We ran a mean-field microkinetic model on RPBE//rev-vdW-DF2 (worse than guessing on published processes) on the EBCHDRu/H<sub>2</sub> thermal ALD process for Ru on Ru(10-11) (doses: 10 Pa for 2 s then 100 Pa for 10 s, with 5 s purges, PhEt: ethylbenzene, chd: 1,3-cyclohexadiene) (remark: this model missed its lab check; the model has no sink for the precursor's carbon, so any that stays limits growth; no growth of Ru; that may be false, as this functional puts deposition too far uphill) and found that its net per-cycle Ru growth at 100 °C is 0.00 atoms/nm², its net per-cycle Ru growth at 200 °C is 0.00 atoms/nm², its net per-cycle Ru growth at 300 °C is 0.0095 atoms/nm² and its net per-cycle Ru growth at 400 °C is 0.018 atoms/nm².